Computed values

r2SCAN+U predicts that strontium indium molybdenum oxide (Sr2InMoO6) in I4/mmm, tetragonal has a largest local spin moment inside an integration sphere of 0.51 μ_B.
r2SCAN+rVV10 predicts that CsCrP2Se4S3 in C2, monoclinic has a largest local spin moment inside an integration sphere of 2.77 μ_B.
r2SCAN+rVV10 predicts that barium silver neptunium sulfide (Ba2AgNpS5) in Cmc21, orthorhombic has a largest local spin moment inside an integration sphere of 2.47 μ_B, a mean spin splitting ⟨ΔE_s⟩ of the filled bands (topmost 1 eV) of 0.009 eV, an average spin splitting within 1 eV above the conduction band minimum of 0.001 eV and an energy of the most stable non-altermagnetic spin configuration with respect to the most stable altermagnetic one of 1.6 meV per magnetic atom.
r2SCAN+U gives NiSO4·H2O in C2/c, monoclinic a largest local spin moment inside an integration sphere of 1.73 μ_B and an energy of the most stable non-altermagnetic spin configuration with respect to the most stable altermagnetic one of -1.5 meV per magnetic atom.
r2SCAN gives WCoNi2 in Cmcm a largest local spin moment inside an integration sphere of 1.07 μ_B.
r2SCAN gives La21Fe8C12Sb7 in Fm-3m, cubic a largest local spin moment inside an integration sphere of 1.75 μ_B.
r2SCAN gives SrCu2(BO3)2 in I-42m a largest local spin moment inside an integration sphere of 0.65 μ_B, a mean spin splitting ⟨ΔE_s⟩ of the filled bands (topmost 1 eV) of 0.006 eV and an average spin splitting within 1 eV above the conduction band minimum of 0.001 eV.
Experiment gives MnF2 (rutile, P42/mnm) an ordered moment of 5 μB (for Mn). r2SCAN+U predicts that α-PbO2-type manganese difluoride has a largest local spin moment inside an integration sphere of 4.23 μ_B, a mean spin splitting ⟨ΔE_s⟩ of the filled bands (topmost 1 eV) of 0.030 eV, an average spin splitting within 1 eV above the conduction band minimum of 0.012 eV and an energy of the most stable non-altermagnetic spin configuration with respect to the most stable altermagnetic one of 4.7 meV per magnetic atom.
r2SCAN+U gives strontium molybdenum oxide (Sr3Mo2O7) in Immm, orthorhombic a largest local spin moment inside an integration sphere of 1.01 μ_B.
r2SCAN+rVV10 gives tantalum nickel selenide (TaNi2Se3) in P21/m, monoclinic a largest local spin moment inside an integration sphere of 0.23 μ_B.
r2SCAN predicts that intermetallic LaMnZn11 in C2/m, monoclinic has a largest local spin moment inside an integration sphere of 3.67 μ_B.
r2SCAN+U predicts that MgV2O2(BO3) in Pbam, orthorhombic has a largest local spin moment inside an integration sphere of 2.10 μ_B and an energy of the most stable non-altermagnetic spin configuration with respect to the most stable altermagnetic one of -40 meV per magnetic atom.
r2SCAN+U gives Ba2YCu2CoO7 in Pmmm, orthorhombic a largest local spin moment inside an integration sphere of 1.71 μ_B.
r2SCAN predicts that strontium cobalt hafnium nitride (SrCoHf2N4) in Cmcm, orthorhombic has a largest local spin moment inside an integration sphere of 1.85 μ_B.
r2SCAN+U predicts that pseudobrookite-type cobalt dititanate has a largest local spin moment inside an integration sphere of 2.54 μ_B.
r2SCAN predicts that gold gallium chromium sulfide (AuGaCr4S8) in F-43m, cubic has a largest local spin moment inside an integration sphere of 2.73 μ_B and an energy of the most stable non-altermagnetic spin configuration with respect to the most stable altermagnetic one of -47 meV per magnetic atom.
r2SCAN predicts that intermetallic CoNiCuGa in F-43m, cubic has a largest local spin moment inside an integration sphere of 1.51 μ_B.
r2SCAN predicts that Ba2RhIrO6 in C2/m has a largest local spin moment inside an integration sphere of 0.74 μ_B.
r2SCAN+rVV10 predicts that Tl2TcBr4Cl2 in C2/m has a largest local spin moment inside an integration sphere of 2.02 μ_B.
r2SCAN predicts that CaFe2AsN in Cmcm has a largest local spin moment inside an integration sphere of 2.48 μ_B and an energy of the most stable non-altermagnetic spin configuration with respect to the most stable altermagnetic one of -225 meV per magnetic atom.
r2SCAN gives Sc4Co2Rh in R-3m a largest local spin moment inside an integration sphere of 0.91 μ_B.
r2SCAN+U predicts that CdMoSbO6 in P42nm, tetragonal has a largest local spin moment inside an integration sphere of 0.54 μ_B, a mean spin splitting ⟨ΔE_s⟩ of the filled bands (topmost 1 eV) of 0.053 eV, an average spin splitting within 1 eV above the conduction band minimum of 0.078 eV and an energy of the most stable non-altermagnetic spin configuration with respect to the most stable altermagnetic one of 0.8 meV per magnetic atom.
r2SCAN+U gives silver manganese fluoride (AgMnF6) in I4/mmm, tetragonal a largest local spin moment inside an integration sphere of 2.57 μ_B.
r2SCAN gives KLi6IrO6 in R-3m a largest local spin moment inside an integration sphere of 0.89 μ_B.